First-principles data

RPBE on r²SCAN+rVV10 geometries run on isolated Au atom on suspended single-layer h-BN with a V_B defect whose 3 nearest-neighbour atoms are replaced by O (remark: the same calculation in r2SCAN+rVV10 missed its lab check) finished: binding energy (at its deepest site, against the free atom, positive if bound) = -0.17 eV, energy relative to the free atom (at the transition state for passing through) = 3.60 eV, energy relative to an adatom on the pristine sheet (at its deepest site) = -0.02 eV, energy relative to an adatom on the pristine sheet (at the transition state for passing through) = 3.41 eV
r²SCAN on HSE06 geometries run on elemental silicon (Si), cobalt in an interstitial position complexed with a carbon substitutional, charge 0, spin 1/2, about C2v symmetry, nucleus: Si with 1 C at 1.99 Å, 1 Co at 2.37 Å and 3 Si at 2.44 to 2.46 Å, 2.37 Å from the atom with the most spin, mean of 2 alike (remark: the isotropic part lacks core polarization) finished: isotropic ²⁹Si hyperfine coupling a = -4.28 MHz, axial ²⁹Si hyperfine coupling b (A∥ = a + 2b) = -6.07 MHz